Simulation summary

Task: estimate the r2SCAN+U and HSE06 result for triclinic CoAlW2O8 [P-1].
Answer: εs 18

Q: What does r²SCAN give for olivine-type MgAl2S4?
A: The percent expansion of the a axis for 1% volume expansion is 0.42, the relative change in lattice constant b (%) for a volume expansion of 1% is 0.35 and the percentage change in lattice constant c for a volume change of 1% is 0.23.

Q: What does HSE06 give for Sr2LaGaO5 [Fmmm]?
A: The optical dielectric constant is 3.73, the refractive index is 1.93, the double refraction is 0.009, the sub-bandgap reflectance is 0.101 and the electronic dipole polarizability is 15.0 Å³ per formula unit.

Q: What does r²SCAN give for LiNb3O8 [Cm]?
A: The Kurtz–Perry effective second-harmonic generation coefficient dKP is 3.33 pm/V, the maximum SHG coefficient d for parallel pump and harmonic polarizations is 4.94 pm/V and the Miller's ratio is 0.076 pm/V.

Task: estimate the r2SCAN+rVV10 result for hexagonal SrPtSb [P-6m2].
Answer: phonon free energy at 50 K 18 meV atom⁻¹, phonon free energy at 100 K 11 meV atom⁻¹, phonon free energy at 200 K -19 meV atom⁻¹, phonon free energy at 298 K -60 meV atom⁻¹, phonon free energy at 600 K -231 meV atom⁻¹ and phonon free energy at 1000 K -517 meV atom⁻¹

Task: estimate the r2SCAN+U and PBEsol+U result for trigonal CaFeTeO6 [P312] (remark: signs depend on the cell's orientation).
Answer: piezoelectric coefficient d14 -4.8 pC/N and piezoelectric coefficient d22 -5.0 pC/N

Task: estimate the HSE06 with spin–orbit coupling result for positive charge carriers (holes) in rhombohedral Sb2Se2S [R-3m].
Answer: peak relaxation-time-normalized power factor at 300 K with S at least 100 μV K⁻¹ in absolute value 1.6 ×10¹⁰ W/(m K² s)

Q: What does HSE06 with spin–orbit coupling give for electrons in Cd2TeS [P-4m2]?
A: The maximum PF/τ at 300 K is 1.4 ×10¹⁰ W/(m K² s), the maximum PF/τ at 600 K is 3.9 ×10¹⁰ W/(m K² s) and the maximum PF/τ at 900 K is 7.0 ×10¹⁰ W/(m K² s).

Task: estimate the r²SCAN result for SrFeN3 [Cmcm] (remark: has imaginary modes; may be too low, without LO-TO splitting).
Answer: max. phonon frequency 1584 cm^-1

Task: estimate the r2SCAN+U result for NiSnSbO6 [C2/c].
Answer: one-dimensional rms displacement of Ni atoms at 298 K 0.091 angstrom, one-dimensional rms displacement of Sn atoms at 298 K 0.067 angstrom, one-dimensional rms displacement of Sb atoms at 298 K 0.062 angstrom and one-dimensional rms displacement of O atoms at 298 K 0.079 angstrom

Q: What does r²SCAN give for SrAu2P4 [Fddd] (at 600 K)?
A: The frequency ω at which the normalized cumulative κL of 100 nm grains reaches 50% is 91 cm^-1 and the frequency ω at which the normalized cumulative κL of 100 nm grains reaches 90% is 228 cm^-1.

Task: estimate the HSE06 result for cubic K2NaRhF6 [Fm-3m].
Answer: optical dielectric constant 2.16, refractive index 1.47, double refraction 0.000, sub-bandgap reflectance 0.036 and electronic dipole polarizability 9.63 Å³ per formula unit

Task: estimate the r2SCAN with spin–orbit coupling result for hexagonal BaZnGe [P63/mmc] (remark: The undoped crystal's own electrons and holes change the coefficient by 10 μV/K or more up to 10²¹ per cm³ at 300 K, up to 10²¹ at 600 K and up to 10²¹ at 900 K, and the second set's often at heavier doping and lower temperature too. Those values, of which some even have their sign reversed, hang on the overlap, and on giving electrons and holes the same relaxation time. r2SCAN can close a real gap. HSE06 gives these bands no gap).
Answer: undoped a-axis Seebeck coefficient at 300 K 2 uV/K, undoped a-axis Seebeck coefficient at 600 K 4 uV/K, undoped a-axis Seebeck coefficient at 900 K 9 uV/K, Seebeck coefficient Sc of the undoped material at 300 K -32 uV/K, Seebeck coefficient Sc of the undoped material at 600 K -59 uV/K and Seebeck coefficient Sc of the undoped material at 900 K -78 uV/K

Task: estimate the r²SCAN result for tetragonal RbGa3 [I-4m2].
Answer: C11 89.2 GPa, C12 6.5 GPa, C13 14.5 GPa, C33 91.7 GPa, C44 29.4 GPa and C66 14.7 GPa

Q: What does r2SCAN+rVV10 give for orthorhombic MgCl2·H2O [Pnma]?
A: The gravimetric heat capacity at constant volume (298 K) is 0.948 kJ/(kg K).

Task: estimate the r²SCAN result for monoclinic YWN3 [C2/c] (calculated at 600 K).
Answer: frequency ω at which the normalized cumulative κL of 100 nm grains reaches 50% 65 cm^-1 and frequency ω at which the normalized cumulative κL of 100 nm grains reaches 90% 192 cm^-1